DFT results

compound, symmetry, case, method, remark, formation enthalpy [eV]
Au2O, Pn-3m, "neutral O vacancy, 24-atom cell, Au-rich", LDA, doubtful: it includes the strain energy of another functional's geometry, 1.2
Ge3Si2, Cm, "neutral Si vacancy (site 2 of 4), 30-atom cell, Si-rich", MACE-MPA-0 (machine-learned potential), -, 2.1
BiIr2NbS8, -, "neutral missing S atom (site 5 of 8) in a sheet, relative to the pure elements, supercell of 36 atoms", PBE, doubtful: it includes the strain energy of another functional's geometry, 0.7
Si2GeSn, P3m1, "neutral Si-on-Sn antisite, 36-atom cell, from the pure elements", r2SCAN, doubtful: it includes the strain energy of another functional's geometry, -0.4
C15 CaAl2, Fd-3m, "neutral C at an interstitial site, 24-site supercell, μ_Al at the Al-rich limit", PBE, -, 1.6
Ge, P-3m1, "neutral Ge interstitial, under +1.5% of biaxial strain in the (0001) plane, 36-atom cell, from the pure elements", PBE, doubtful: it includes the strain energy of another functional's geometry, 2.5
Al3PAs2, Imm2, "neutral As-on-P antisite, 30-atom cell, from the pure elements", PBE, -, 0.3
rhombohedral perovskite BiAlO3, -, "neutral missing Bi atom, relative to the pure elements, supercell of 40 atoms", MACE-MPA-0 (machine-learned potential), -, 4.5
Al3As2Sb, I-4m2, "neutral missing As atom, relative to the pure elements, supercell of 54 atoms", PBE+D3(BJ), doubtful: it includes the strain energy of another functional's geometry, 3.9
germanium carbide (GeC), Imm2, "neutral missing C atom (site 1 of 3), 30-site supercell, μ_Ge at the Ge-rich limit", SevenNet-l3i5 (machine-learned potential), -, 0.3
HfPtSi2, Pmn21, "neutral missing Pt atom, relative to the pure elements, supercell of 32 atoms", PET-MAD-S 1.6 (machine-learned potential), -, 2.2
CuIn5O8, F-43m, "neutral missing In atom (6-fold site), relative to the pure elements, supercell of 28 atoms", MACE-MPA-0 (machine-learned potential), -, 3.6
indium fluoride (InF3), R-3c, "neutral O at an interstitial site, 32-site supercell, μ_In at the In-rich limit", LDA, doubtful: it includes the strain energy of another functional's geometry, 1.9
Ga2CS, R3m, "neutral H at an interstitial site, relative to the pure elements, supercell of 28 atoms", LDA, doubtful: it includes the strain energy of another functional's geometry, 0.2
InBP2, R3m, "neutral missing B atom, relative to the pure elements, supercell of 28 atoms", PET-MAD-S 1.6 (machine-learned potential), -, -1.1
ordered Ge0.5Si4.5C, Pm, "neutral Cu at an interstitial site, relative to the pure elements, supercell of 24 atoms", PBE, doubtful: it includes the strain energy of another functional's geometry, 1.9